Task: estimate the r2SCAN+rVV10 shifted to the HSE06 gap result for C15H18O3S (P2_1, #4).
Answer: long-wavelength refractive index 1.72, ε∞ 2.94, n(589 nm) 1.75, optical birefringence (λ → ∞) 0.079, optical anisotropy Δn (589 nm) 0.089 and Abbe's number 31

Task: estimate the r2SCAN+rVV10 shifted to the HSE06 gap result for AlBiSeCl4 (I-4, #82).
Answer: long-wavelength refractive index 2.11, ε∞ 4.44, n(589 nm) 2.21, optical birefringence (λ → ∞) 0.017, optical anisotropy Δn (589 nm) 0.021 and Abbe's number 15

Q: What does r2SCAN shifted to the HSE06 gap give for ScTiRuO6 (P-31c)?
A: The long-wavelength refractive index is 2.50, the ε∞ is 6.27, the n(589 nm) is 2.74, the optical birefringence (λ → ∞) is 0.203, the optical anisotropy Δn (589 nm) is 0.260 and the direct optical absorption onset E_onset at 1 μm⁻¹ is 2.54 eV.

Experimentally, KLiSi2O5 (phase not stated) has a refractive index of 1.536 (at 589 nm, least principal value).
Task: estimate the r2SCAN shifted to the HSE06 gap result for KLiSi2O5 (P21).
Answer: long-wavelength refractive index 1.54, ε∞ 2.37, n(589 nm) 1.55, optical birefringence (λ → ∞) 0.014, optical anisotropy Δn (589 nm) 0.014 and Abbe's number 78

Task: estimate the r2SCAN shifted to the HSE06 gap result for the cesium potassium ruthenium oxide CsK5Ru2O9 (Pnma, #62).
Answer: long-wavelength refractive index 1.87, ε∞ 3.52, n(589 nm) 2.03, optical birefringence (λ → ∞) 0.113, optical anisotropy Δn (589 nm) 0.263 and direct optical absorption onset E_onset at 1 μm⁻¹ 2.07 eV

Task: estimate the r2SCAN+rVV10 shifted to the HSE06 gap result for the rubidium calcium chloride Rb3Ca2Cl7 (I4/mmm, #139).
Answer: long-wavelength refractive index 1.60, ε∞ 2.56, n(589 nm) 1.62, optical birefringence (λ → ∞) 0.004, optical anisotropy Δn (589 nm) 0.004 and Abbe's number 47

Task: estimate the r2SCAN+U+rVV10 shifted to the HSE06 gap result for the rubidium potassium cobalt chloride RbKCo2Cl8 (P-1, #2).
Answer: long-wavelength refractive index 1.80, ε∞ 3.24, n(589 nm) 1.93, optical birefringence (λ → ∞) 0.014, optical anisotropy Δn (589 nm) 0.049 and direct optical absorption onset E_onset at 1 μm⁻¹ 2.54 eV

Q: What does r2SCAN shifted to the HSE06 gap give for Cd2K2Si2O7 (P-31m, #162)?
A: The long-wavelength refractive index is 1.73, the ε∞ is 3.00, the n(589 nm) is 1.75, the optical birefringence (λ → ∞) is 0.005, the optical anisotropy Δn (589 nm) is 0.005 and the Abbe's number is 53.

Task: estimate the r2SCAN+rVV10 shifted to the HSE06 gap result for the cesium palladium hydride CsPdH (Cmcm, #63).
Answer: long-wavelength refractive index 2.28, ε∞ 5.18, n(589 nm) 2.62, optical birefringence (λ → ∞) 0.247, optical anisotropy Δn (589 nm) 0.663 and direct optical absorption onset E_onset at 1 μm⁻¹ 2.22 eV

Q: What does r2SCAN+U shifted to the HSE06 gap give for the lithium chromium niobium oxide Li4CrNbO6 (C2, #5)?
A: The long-wavelength refractive index is 2.01, the ε∞ is 4.04, the n(589 nm) is 2.05, the optical birefringence (λ → ∞) is 0.103, the optical anisotropy Δn (589 nm) is 0.115 and the Abbe's number is 31.

Task: estimate the r2SCAN+U+rVV10 shifted to the HSE06 gap result for the sodium titanium chloride Na5TiCl8 (Cmmm, #65).
Answer: long-wavelength refractive index 1.64, ε∞ 2.70, n(589 nm) 1.67, optical birefringence (λ → ∞) 0.027, optical anisotropy Δn (589 nm) 0.032 and Abbe's number 34

Task: estimate the r2SCAN+U+rVV10 shifted to the HSE06 gap result for the francium iron iodide FrFeI3 (C2/c, #15).
Answer: long-wavelength refractive index 2.03, ε∞ 4.10, n(589 nm) 2.10, optical birefringence (λ → ∞) 0.044, optical anisotropy Δn (589 nm) 0.059 and Abbe's number 19

Q: What does r2SCAN shifted to the HSE06 gap give for IrAs3O9 (P-1)?
A: The long-wavelength refractive index is 1.84, the ε∞ is 3.37, the n(589 nm) is 1.89, the optical birefringence (λ → ∞) is 0.118, the optical anisotropy Δn (589 nm) is 0.148 and the direct optical absorption onset E_onset at 1 μm⁻¹ is 3.16 eV.

Task: estimate the r2SCAN+rVV10 shifted to the HSE06 gap result for the cadmium indium chloride Cd3In2Cl8 (C2/m, #12).
Answer: long-wavelength refractive index 1.91, ε∞ 3.66, n(589 nm) 1.98, optical birefringence (λ → ∞) 0.044, optical anisotropy Δn (589 nm) 0.053 and Abbe's number 18

Task: estimate the r2SCAN shifted to the HSE06 gap result for CaPtH6 (R-3m).
Answer: long-wavelength refractive index 2.20, ε∞ 4.82, n(589 nm) 2.28, optical birefringence (λ → ∞) 0.038, optical anisotropy Δn (589 nm) 0.044 and Abbe's number 18

Task: estimate the r2SCAN shifted to the HSE06 gap result for the calcium silver fluoride Ca2Ag2F7 (C2/m, #12).
Answer: long-wavelength refractive index 1.94, ε∞ 3.75, optical birefringence (λ → ∞) 1.140, optical anisotropy Δn (589 nm) 1.319, direct optical absorption onset E_onset at 1 μm⁻¹ 1.45 eV and computed energy difference ΔE (absorption onset minus band gap) 0.01 eV

Task: estimate the r2SCAN+rVV10 shifted to the HSE06 gap result for the strontium indium selenide SrIn2Se4 (Fddd, #70).
Answer: long-wavelength refractive index 2.50, ε∞ 6.24, n(589 nm) 2.71, optical birefringence (λ → ∞) 0.227, optical anisotropy Δn (589 nm) 0.309 and direct optical absorption onset E_onset at 1 μm⁻¹ 2.60 eV

Task: estimate the r2SCAN+rVV10 shifted to the HSE06 gap result for ScTlGeBr6 (P312, #149).
Answer: long-wavelength refractive index 2.11, ε∞ 4.46, n(589 nm) 2.22, optical birefringence (λ → ∞) 0.057, optical anisotropy Δn (589 nm) 0.084 and Abbe's number 13

Task: estimate the r2SCAN shifted to the HSE06 gap result for the tin ruthenium iridium oxide SnRuIrO6 (P4_2nm, #102).
Answer: long-wavelength refractive index 3.11, ε∞ 9.69, n(589 nm) 3.03, optical birefringence (λ → ∞) 0.136, optical anisotropy Δn (589 nm) 0.337 and direct optical absorption onset E_onset at 1 μm⁻¹ 1.67 eV

Q: What does r2SCAN shifted to the HSE06 gap give for plutonyl sulfate (P2_1/c, #14)?
A: The long-wavelength refractive index is 1.77, the ε∞ is 3.15, the n(589 nm) is 1.84, the optical birefringence (λ → ∞) is 0.070, the optical anisotropy Δn (589 nm) is 0.044 and the Abbe's number is 13.

Q: What does r2SCAN+rVV10 shifted to the HSE06 gap give for KRbSiSe3 (C2/m, #12)?
A: The long-wavelength refractive index is 2.03, the ε∞ is 4.12, the n(589 nm) is 2.11, the optical birefringence (λ → ∞) is 0.110, the optical anisotropy Δn (589 nm) is 0.132 and the Abbe's number is 17.

Task: estimate the r2SCAN+rVV10 shifted to the HSE06 gap result for Hg3TlSb2Br3 (Pbcm, #57).
Answer: long-wavelength refractive index 2.79, ε∞ 7.79, n(589 nm) 3.36, optical birefringence (λ → ∞) 0.060, optical anisotropy Δn (589 nm) 0.100 and direct optical absorption onset E_onset at 1 μm⁻¹ 1.86 eV

Task: estimate the r2SCAN+U+rVV10 shifted to the HSE06 gap result for the sodium cadmium chromium chloride NaCdCrCl6 (P-31c, #163).
Answer: long-wavelength refractive index 1.83, ε∞ 3.34, n(589 nm) 1.87, optical birefringence (λ → ∞) 0.030, optical anisotropy Δn (589 nm) 0.033 and Abbe's number 28

Q: What does r2SCAN shifted to the HSE06 gap give for Sn4O9P2 (P2_1/c, #14)?
A: The long-wavelength refractive index is 1.98, the ε∞ is 3.92, the n(589 nm) is 2.05, the optical birefringence (λ → ∞) is 0.049, the optical anisotropy Δn (589 nm) is 0.052 and the Abbe's number is 19.

Task: estimate the r2SCAN+U shifted to the HSE06 gap result for the thorium vanadium oxide ThV2O6 (C2/m, #12).
Answer: long-wavelength refractive index 2.23, ε∞ 4.99, n(589 nm) 2.34, optical birefringence (λ → ∞) 0.309, optical anisotropy Δn (589 nm) 0.399 and Abbe's number 11

Task: estimate the r2SCAN shifted to the HSE06 gap result for PtBaTeO6 (P312, #149).
Answer: long-wavelength refractive index 1.99, ε∞ 3.97, n(589 nm) 2.04, optical birefringence (λ → ∞) 0.136, optical anisotropy Δn (589 nm) 0.157 and Abbe's number 26

Q: What does r2SCAN shifted to the HSE06 gap give for Ca6N3I2Br (P-3m1)?
A: The long-wavelength refractive index is 2.18, the ε∞ is 4.77, the n(589 nm) is 2.29, the optical birefringence (λ → ∞) is 0.046, the optical anisotropy Δn (589 nm) is 0.052 and the Abbe's number is 15.

Task: estimate the r2SCAN shifted to the HSE06 gap result for SbO5P (P2_12_12_1, #19).
Answer: long-wavelength refractive index 1.67, ε∞ 2.80, n(589 nm) 1.69, optical birefringence (λ → ∞) 0.011, optical anisotropy Δn (589 nm) 0.012 and Abbe's number 53

Q: What does r2SCAN shifted to the HSE06 gap give for the lithium silver bismuth selenide Li2AgBi3Se6 (C2/m, #12)?
A: The long-wavelength refractive index is 3.67, the ε∞ is 13.5, the n(589 nm) is 4.95, the optical birefringence (λ → ∞) is 0.162, the optical anisotropy Δn (589 nm) is 0.682 and the direct optical absorption onset E_onset at 1 μm⁻¹ is 1.67 eV.

Task: estimate the r2SCAN+rVV10 shifted to the HSE06 gap result for C6H4Ag2N8 (Pna2_1, #33).
Answer: long-wavelength refractive index 1.96, ε∞ 3.86, n(589 nm) 2.03, optical birefringence (λ → ∞) 0.435, optical anisotropy Δn (589 nm) 0.485 and Abbe's number 18

Q: What does r2SCAN+rVV10 shifted to the HSE06 gap give for the cesium protactinium selenide Cs2PaSe3 (Cmcm, #63)?
A: The long-wavelength refractive index is 2.03, the ε∞ is 4.11, the n(589 nm) is 2.15, the optical birefringence (λ → ∞) is 0.099, the optical anisotropy Δn (589 nm) is 0.271 and the direct optical absorption onset E_onset at 1 μm⁻¹ is 2.04 eV.

Q: What does r2SCAN shifted to the HSE06 gap give for the dysprosium hafnium molybdenum oxide Dy2Hf2Mo7O28 (C2/c, #15)?
A: The long-wavelength refractive index is 1.93, the ε∞ is 3.72, the n(589 nm) is 1.98, the optical birefringence (λ → ∞) is 0.019, the optical anisotropy Δn (589 nm) is 0.020 and the Abbe's number is 28.